Simulation summary

At the r2SCAN+rVV10 level, SeO₂ (space group #19) shows a C44 of 31.8 GPa, a C55 of 15.9 GPa and a C66 of 11.8 GPa. At the r2SCAN+rVV10 level, BiYSe₃ (space group #11) shows a C44 of 17.0 GPa, a C55 of 16.7 GPa, a C66 of 17.8 GPa, a C15 of 3.7 GPa, a C25 of 3.3 GPa and a C35 of 12.7 GPa.